Si₂N₂O(110)/NiSi(001) interface
functional: r2SCAN+rVV10
remark: this method missed its lab check
film's through-thickness static dielectric constant κ: 5.93

ZrSi₂(021)/cubic La₂O₃(110) interface
functional: r2SCAN+rVV10
shortest interfacial contact distance: 1.71 angstrom
dipole-induced potential shift at the interface: 3.09 eV

YPt₃–InGaAs₂(110) interface
functional: r2SCAN with HSE06 band edges
remark: this method failed its lab check
Schottky barrier height for electrons: 0.06 eV
Schottky barrier height for holes: 0.46 eV

TeO2 on MgAl2Se4
functional: r2SCAN+rVV10 with HSE06 band edges
remark: this method failed a lab check: barrier for holes
valence-band edge of MgAl₂Se₄ above that of TeO₂: 1.231 eV

I-42d CuInS2(110) on I-42d CuAlSe2(110), fit 2
functional: r2SCAN+rVV10 with HSE06 band edges
valence-band edge of CuInS₂ above that of CuAlSe₂: 0.00 eV

TiAl on N-terminated diamond(001)
functional: r2SCAN with HSE06 band edges
remark: this method failed its lab check
Schottky barrier height for electrons: 3.69 eV
Schottky barrier height for holes: 1.61 eV

amorphous Si0.6La0.4O1.31N0.33 on Si
functional: r2SCAN
remark: a learned potential made the glass; this method failed its lab check
volumetric mass density of the gate dielectric: 4.180 g/cc
ε∞ of the gate dielectric: 3.260

Cr(110) on Al-ended LiAlO2(101) (γ-LiAlO2 structure)
functional: r2SCAN+rVV10 with HSE06 band edges
Schottky barrier height for electrons: 2.70 eV

GaSb/In0.5Ga0.5As0.25Sb0.75 on GaSb(001)
functional: HSE06 + spin-orbit coupling
conduction-band edge of In₀.₅Ga₀.₅As₀.₂₅Sb₀.₇₅ above that of GaSb: -0.372 eV
valence-band edge of GaSb above that of In₀.₅Ga₀.₅As₀.₂₅Sb₀.₇₅: 0.013 eV
theoretical energy gap of GaSb: 0.589 eV
theoretical energy gap of In₀.₅Ga₀.₅As₀.₂₅Sb₀.₇₅: 0.230 eV

Al(111)/Na₂Se(111) interface
functional: r2SCAN+rVV10
remark: this method failed a lab check: work of separation
interface separation energy: 0.37 J/m2

Sr₂Ge(010)/SrSi₆N₈(010) interface
functional: r2SCAN+rVV10
interface separation energy: 1.57 J/m2
shortest interfacial contact distance: 2.03 angstrom
dipole-induced potential shift at the interface: -1.90 eV

amorphous SiO₂/largely crystalline HfO₂ with a layer of Li-Lu oxide containing 50% Li and 50% Lu
functional: r2SCAN
remark: a learned potential made the glass
ΔVt: -0.632 V
added thickness: 1.679 angstrom
energy per cation relative to the crystalline oxide: -0.255 eV

cubic CdS(110)/InGaAs₂(100) [zincblende (110)]
functional: r2SCAN+rVV10 with HSE06 band edges
remark: not checked against measurements
valence-band edge of CdS above that of InGaAs₂: -1.42 eV
conduction-band edge of CdS above that of InGaAs₂: 0.13 eV

Ag₂ZnSnS₄(001)/AlInP₂(001) [zincblende (100)] interface
functional: r2SCAN+rVV10
interface separation energy: 1.39 J/m2
shortest interfacial contact distance: 2.42 angstrom
dipole-induced potential shift at the interface: -0.40 eV

As_Si at the Pt₂Si(001)/Si(001) interface, 1.69×10¹⁴ cm⁻²
functional: HSE06
remark: the Fermi level reaches a band edge; an idealized interface; the same calculation in r2SCAN failed its lab check
ΔΦBn (doped − undoped): -0.29 eV

Hf₅Si₃–Si(100) interface, with interfacial Be
functional: r2SCAN with HSE06 band edges
remark: this method failed its lab check
Schottky barrier height for electrons: 0.36 eV
Schottky barrier height for holes: 0.76 eV

interface between B₂O₃ and SiGe₃
functional: r2SCAN
remark: a learned potential made the glass; this method failed its lab check
volumetric mass density of the gate dielectric: 1.553 g/cc
ε∞ of the gate dielectric: 1.930

S in place of Si at the interface of NiSi2(001) on Si(001), 1.69×10¹⁴ per cm²
functional: r2SCAN
remark: a lone dopant may differ; an idealized interface; this method failed its lab check
relative energy E_rel on an interior Si lattice site (main interface site taken as zero): 0.61 eV
substitutional impurity energy in the seventh atomic plane of silicon, referenced to the principal interface site: 0.59 eV
energy at the substitutional site in the third Si atomic layer relative to the main interface site: 0.19 eV
interfacial substitutional (Si site) energy offset from the main interface site: 0.17 eV
energy change on moving the impurity from the main interface site to a substitutional site in the first silicon atomic layer: 0.26 eV
energy at an interstitial site in the interface with respect to the main interfacial site: -0.03 eV

WNi₄–InAlP₂(001) interface
functional: r2SCAN
interface energy E_int: 0.25 J/m2

β-(AlₓGa₁₋ₓ)₂O₃ (x = 0.75)/β-Al₁.₂₅In₀.₂₅Ga₀.₅O₃ heterostructure, coherently strained to (001)-oriented β-Al₁.₂₅In₀.₂₅Ga₀.₅O₃
functional: a dielectric-dependent hybrid + spin-orbit coupling
remark: this method failed a lab check: barrier for holes
valence-band edge of β-Al₁.₅Ga₀.₅O₃ above that of β-Al₁.₂₅In₀.₂₅Ga₀.₅O₃: -0.133 eV

ThTe(110)/YF₃(010) interface
functional: r2SCAN+rVV10
remark: this method failed a lab check: work of separation
interface separation energy: 0.50 J/m2

YGa₂(101̄1)/BiNbO₄(010) Schottky contact
functional: r2SCAN+rVV10 with HSE06 band edges
remark: this method failed a lab check: a barrier's change between two metals on one substrate
Schottky barrier height for electrons: 1.20 eV
Schottky barrier height for holes: 2.94 eV

interface between Mg₀.₅Si₀.₅O₀.₉₁N₀.₃₉ and GaN
functional: r2SCAN with hybrid band edges
remark: a learned potential made the glass
hole injection barrier: 0.317 eV

ErSb(100)/Y₂SiO₅(101̄) interface
functional: r2SCAN+rVV10
remark: this method failed a lab check: work of separation
interface separation energy: 0.74 J/m2

Fd-3m SrPd2(111) on R-3m GaGeTe(0001)
functional: r2SCAN+rVV10
shortest interfacial contact distance: 2.59 angstrom
dipole-induced potential shift at the interface: -0.99 eV

Fm-3m NiSi2(110) on Fd-3m Ca2Nb2O7(110)
functional: r2SCAN+rVV10
remark: this method failed a lab check: work of separation
interface separation energy: 0.79 J/m2

AlₓGa₁₋ₓAs (x = 0.375)/Si₁₋ₓGeₓ (x = 0.96875) heterostructure, coherently strained to (110)-oriented Ge
functional: HSE06 + spin-orbit coupling
remark: this method failed a lab check: barrier for electrons
conduction-band edge of Si₀.₀₃₁₂₅Ge₀.₉₆₈₇₅ above that of Al₀.₃₇₅Ga₀.₆₂₅As: -0.262 eV

Zr₅Te₄(110)/InGaZnO₄(112̄0) interface
functional: r2SCAN+rVV10
remark: this method failed a lab check: work of separation
interface separation energy: 1.29 J/m2

InAs₁₋ₓSbₓ (x = 0.4375)/InAs heterostructure, coherently strained to (001)-oriented InP₀.₄₃₇₅Sb₀.₅₆₂₅
functional: HSE06 + spin-orbit coupling
remark: a layer has next to no gap
conduction-band edge of InAs above that of InAs₀.₅₆₂₅Sb₀.₄₃₇₅: -0.207 eV
valence-band edge of InAs₀.₅₆₂₅Sb₀.₄₃₇₅ above that of InAs: 0.216 eV
theoretical energy gap of InAs₀.₅₆₂₅Sb₀.₄₃₇₅: 0.030 eV
theoretical energy gap of InAs: 0.039 eV

Cd₀.₀₆₂₅Mg₀.₉₃₇₅Se₀.₉₃₇₅Te₀.₀₆₂₅/InP heterostructure, coherently strained to (110)-oriented InP
functional: HSE06 + spin-orbit coupling
remark: this method failed a lab check: barrier for electrons
conduction-band edge of InP above that of Cd₀.₀₆₂₅Mg₀.₉₃₇₅Se₀.₉₃₇₅Te₀.₀₆₂₅: -0.646 eV

Rh₂P(111)/YF₃(101) interface
functional: r2SCAN+rVV10
shortest interfacial contact distance: 2.32 angstrom
dipole-induced potential shift at the interface: 0.44 eV

BaSb₂O₆(101̄2)/Ta₃I₇(001)
functional: r2SCAN+rVV10 with HSE06 band edges
valence-band edge of BaSb₂O₆ above that of Ta₃I₇: -2.90 eV
conduction-band edge of BaSb₂O₆ above that of Ta₃I₇: 0.72 eV